DFT results

| crystal | space group | system | method | remark | result |
|---|---|---|---|---|---|
| the gas-phase dissociative ionization e⁻ + SiHBr → SiBr + H⁺ + 2 e⁻ | - | - | CCSD(T)//ωB97X-D3(BJ) | not checked against measurements | 0 K thermochemical threshold energy 16.68 eV |
| amorphous indium-zinc oxide (1:2 In:Zn) | - | Zn atom (bonded to 5 O; 2.94 Å from the defect) at an O vacancy holding two H (charge 0; as two H on metals; the missing O was bonded to 2 In and 2 Zn; nearest metals Zn at 1.9 Å, In at 2.1 Å, In at 2.2 Å, Zn at 3.0 Å and Zn at 3.3 Å) | r2SCAN | such values missed their lab check; a learned potential made the glass | ⁶⁷Zn quadrupolar coupling constant C_Q -17.3 MHz; quadrupolar asymmetry parameter ηQ 0.40 |
| gaseous MoOFCl⁻ | - | doublet, anion of: chlorofluorooxomolybdenum | r2SCAN-D4//ωB97X-D3(BJ) | - | Eel(quartet) − Eel(doublet) 0.19 eV |
| F_O in a-InGaZnO4 | - | at an O site originally bonded to Ga at 1.92 Å, Zn at 1.94 Å, Zn at 1.99 Å, Zn at 2.06 Å | HSE06 | a learned potential made the glass; not checked against measurements; one site in one model | V_O filling energy per ½F2 (charge 0 vacant, +1 occupied, εF at the CBM, negative if energy is released) -4.30 eV; V_O filling energy per ½F2 (charge +2 vacant, +1 occupied, εF at the CBM, negative if energy is released) -4.81 eV |
| SnF4(001) | - | reaction Sn(acac)3* + F* → Sn vacancy + SnF(acac)3(g) at a top Sn atom (originally bonded to 6 F), 1.65 nm² cell | r2SCAN+rVV10 | not checked against measurements; a state may be metastable; crowded by its periodic images | desorption energy of the volatile etch product 4.05 eV |
| free pair of neutral zinc and ruthenium atoms | - | lowest electronic state found, positive if the Ru end is positive | scalar-relativistic r2SCAN | - | dipole moment function μ(R) at R = 0.7 Å 4.76 D; dipole moment function μ(R) at R = 0.8 Å 4.99 D; dipole moment function μ(R) at R = 0.9 Å 4.85 D; dipole moment function μ(R) at R = 1 Å 4.41 D; dipole moment function μ(R) at R = 1.1 Å 3.89 D; dipole moment function μ(R) at R = 1.2 Å 3.37 D |
| m-HfO2(-111) fluorinated to 18.3 F per nm² | - | top Hf atom (originally bonded to already come out onto the surface, 6.3 Å from its site, and has 6 F) carrying 3 H (the surface has 3 F fewer), in a rebuilt form of the surface, 1.31 nm² cell | r2SCAN+rVV10 | the surface has many rebuilt forms, and lower ones may exist; the surface is metastable, as it has a lower form | Bader charge of the Hf atom 2.66 e; total ligand charge by Bader partitioning -1.68 e; outward displacement of the Hf atom -1.38 Å; d_min(Hf–surface) 2.12 Å; number of surface atoms still bonded to the Hf atom 2 |
| Ta | No. 136 | substitutional Ru impurity, the lowest of the inequivalent sites | optB86b-vdW on r2SCAN geometries | not checked against measurements | heat of solution of Ru from bulk ruthenium -0.95 eV |
| O_N substitution in the TaN(001)/amorphous SiO2/TaN(001) sandwich containing 4.0 extra O per nm² | - | in the electrode's outer plane at interface 1, at a site bonded to 5 Ta, 8.0×10¹³ per cm² | LAK | one site in one model; only its sign was checked against measurements | change in electron barrier height, ΔΦB,n (positive = higher EWF) -0.04 eV |
| clean (010) face of orthorhombic NiSi (Pnma, shortest axis b) | - | F atom (bonded to W, and to Si of the surface; F-W 2.25 Å, F-surface Si 1.68 Å) of intact adsorbed WF6, coverage 0.89 per nm² | r2SCAN+rVV10 | the thin slab distorts; the surface is metastable, as it has a lower form; partly dissociated, with a bond stretched by over 18%; at best metastable, as a reacted form is lower | height above the topmost non-hydrogen atom of the adsorbate-free surface 1.5 Å |
| the gas-phase reaction SiH3(OEt) → SiH4 + MeCHO | - | - | ωB97M(2)//PBE0-D3(BJ) | not checked against measurements | ΔrH(298 K) 144.8 kJ mol⁻¹ |
| V2GaC | No. 194 | r2SCAN structure | LAK | - | vF (Fermi-surface average) 3.96 ×10⁵ m/s |
| water attack on cluster-modeled SiGe (SiH2(OH)-Ge(GeH3)3) with Si-Ge bond rupture in aqueous solution | - | 3 further explicit waters, in pure water, direct path with no adduct | LC-ωPBE-D3(BJ)/SMD//B3LYP-D4 | this method missed its lab check; the change with temperature is unreliable; ωB97M-V's barriers for Ge and SiGe are far above those from measured etch rates | log10(k_Eyring/s⁻¹) per bond at 80 °C in pure water -1.4; log10(k_Eyring/s⁻¹) per bond at 160 °C in pure water -0.2 |
| monoclinic (P21/c) ZrO2 with La on 6.25% of the cation sites and compensating vacancies on 1.56% of the O sites | - | stress-free, one quasi-random Zr30La2O63 cell | r2SCAN+rVV10 | - | mean Z* of La 4.34 e; mean Z* of Zr 5.28 e; mean Z* of O -2.65 e |
| surface reaction BH2N(C(CH3)(NCH3))(CH3)(ads) → Me-amd(ads) + BH2(ads) on Ir(111) | - | Me-amd: N,N'-dimethylacetamidinate | optB88-vdW//rev-vdW-DF2 | the same calculation in rev-vdW-DF2 missed its lab check; a bond is so stretched that an adsorbate may be little more than its pieces; only an estimate, as no saddle converged; further bonds break past the saddle | transition-state energy relative to the adsorbed reactant 0.73 eV |
| the gas-phase dissociation VMe2 → VMe + CH3 | - | - | r2SCAN-D4//ωB97X-D3(BJ) | not checked against measurements | BDE at 0 K 2.28 eV |
| TiO2 in the α-PbO2 structure with 2 Ti replaced by Gd and 1 oxygen vacancy in a cell of 16 formula units | - | lowest arrangement found, stress-free, space group P1 | HSE06 on r2SCAN+rVV10 geometries | not checked against measurements; the α-PbO2-type cell is partly reconstructed; the α-PbO2-type cell's phonons weren't tested; 4f levels left out | calculated bandgap 4.19 eV |
| amorphous hydrogenated silicon carbonitride (a-SiCN:H) containing 39 at.% hydrogen (Si36N22C28H54 model) | - | reaction Si-N + HCl → Si-Cl + H-N of one molecule with one Si-N bond, at one 1.77 Å bond picked for a low transition state, with the attacked Si bonded to 1 H, 1 N and 2 C, and the leaving N to 1 H and 2 Si at angles of 114° and 121° to the bond | r2SCAN on r2SCAN+rVV10 geometries | barely checked against measurements; the glass is a bond-switching model; probably about 0.2 eV too low, to judge by coupled cluster on molecules; the highest of 2 saddles; a higher saddle may lie on the way | ETS (vs. free gas + empty glass) 0.08 eV; energy barrier relative to the most stable pre-reaction complex at the bond 0.26 eV |
| isolated Ga atom on a suspended pristine 1H-WS2 monolayer | - | where it lands | r2SCAN+rVV10 | the spin state depends on the k-mesh | site-projected moment of Ga (Hirshfeld scheme) 0.00 Bohr magnetons; total magnetic moment 1 Bohr magnetons |
| an adatom of Bi on free-standing monolayer GaSe | - | - | HSE06 | such sites, shapes and spins missed their lab check | Bader charge of the Bi atom in charge state -2 0.30 e |
| bare W(110) | - | surface W atom (bonded to H and 10 W, and to Si of the adsorbate; level with the adsorbate-free surface's top heavy atom) beside reacted SiHMe3 (split into C3H9Si (on W) and H (on W)), coverage 0.88 per nm² | r2SCAN+rVV10 | other products may be lower | bond distance R(W–H) 1.91 Å; shortest W–W bond length 2.70 Å; longest W–W bond length 3.17 Å; W–Si bond length to the adsorbate 2.62 Å |
| amorphous phase of In-Ga-Zn-O with 4:2:3 cation stoichiometry | - | O atom (bonded to 3 In; 2.88 Å from the defect) at an O vacancy holding one H (charge +1; as H on metal; the missing O was bonded to 3 In; nearest metals In at 2.0 Å, In at 2.2 Å, In at 2.2 Å, Ga at 3.0 Å and Zn at 3.1 Å) | LAK on r2SCAN geometries | such values missed their lab check; a learned potential made the glass | ¹⁷O NMR quadrupolar coupling parameter C_Q 5.05 MHz |
| ZrO2:Sn (Pca2₁, Sn on 25% of cation sites) | - | stress-free, one quasi-random Zr24Sn8O64 cell, single domain, axis 1 the long one and 3 along the polarization as counted from fluorite | PBEsol | not checked against measurements | e33 -2.96 C/m2; e31 -4.52 C/m2; e32 -2.74 C/m2; e15 -0.68 C/m2; e24 0.32 C/m2 |
| 3-cation-layer free-standing (001) slab of C2/m θ-Al2O3 | - | indexed on a 11.8 × 2.9 × 5.6 Å cell, bare | HSE06 on r2SCAN+rVV10 geometries | not checked against measurements | γ_surf (mean of both faces) 1.91 J m-2; energy relative to the bulk α (corundum, R-3c) phase 725.4 meV per cation; energy of the crystal that it was cut from relative to the bulk α (corundum, R-3c) phase 44.9 meV per cation; magnitude of the vacuum-level step across the film 0.66 eV |
| AlH2Cl* dissociation to AlHCl* + H* on the CoAl(110) surface exposing both Al and Co | - | - | optB88-vdW//rev-vdW-DF2 | the same calculation in rev-vdW-DF2 missed its lab check | transition-state energy relative to the adsorbed reactant 0.01 eV; transition-state energy relative to the gas-phase reactant -3.33 eV |
| monoclinic HfO2 | P21/c | Al on Hf's site next to Si on Hf's site, charge -1, atom: Si with 4 O at 1.66 to 1.68 Å, part of the defect | r2SCAN | - | net Bader charge on Si in the ground state 3.16 e |
| gaseous InF3 | - | name: indium trifluoride | ωB97X-D3(BJ) | - | harm. freq. (mode 1/6, ascending) 120 1/cm; harm. freq. (mode 2/6, ascending) 123 1/cm; harm. freq. (mode 3/6, ascending) 146 1/cm; harm. freq. (mode 4/6, ascending) 610 1/cm; harm. freq. (mode 5/6, ascending) 641 1/cm; harm. freq. (mode 6/6, ascending) 641 1/cm |
| gas-phase abstraction NbH3Cp2 + OH → NbH2Cp2 + H2O | - | - | r2SCAN-D4//ωB97X-D3(BJ) | the same calculation in ωB97M-V missed its lab check on transition metals' reaction enthalpies | reaction enthalpy ΔHr (298 K) -225.2 kJ mol⁻¹ |
| BP | No. 216 | Si on B's site at the coherent twin boundary on (111), a rotation twin, charge +1 | r2SCAN (VASP) | - | QTAIM charge of Si in the site adjacent to the fault plane 2.2 e; closest silicon–phosphorus contact at the position nearest the plane of the fault 2.167 Å; distance of the Si atom from its nominal position when occupying the site nearest the fault plane 0.01 Å; silicon Bader net charge away from the fault (bulk-like site) 2.2 e; shortest Si–P bond length far from the fault 2.165 Å; off-site shift Δr(Si) at a site remote from the fault 0.01 Å |
| Ge dangling bond back-bonded to three Ge atoms near the GeO2/Ge(001) interface | - | 1.5 Å into the Ge from interface 2, total charge +1, reaction: Ge-H + H in a bond of the channel → bare Ge + H2 | HISS | one path at one site in one model; the reactants have a lower arrangement; not checked against measurements | energy of the reaction's starting structure, taking an isolated uncharged dangling bond plus free H2 plus a hole at the germanium valence-band top as zero 0.26 eV |
| amorphous indium-gallium oxide (1:5 In:Ga) | - | Ga atom (bonded to 4 O; 3.72 Å from the defect) at an O vacancy (charge +2; the missing O was bonded to 4 Ga; nearest metals Ga at 2.2 Å, Ga at 2.2 Å, Ga at 2.5 Å, Ga at 2.7 Å and Ga at 3.5 Å) | LAK on r2SCAN geometries | such values missed their lab check; a learned potential made the glass | NQCC C_Q for Ga-71 -15.7 MHz |
| bixbyite In2O3 | No. 206 | Be substituting for In, charge -1, on the In site with 6 O at 2.13 to 2.23 Å, atom: O with 3 In at 2.06 to 2.14 Å, 3.1 Å from the defect | PBEsol ΔSCF on r2SCAN geometries | such values missed their lab check | ΔEB(O 1s) relative to the perfect crystal -1.09 eV |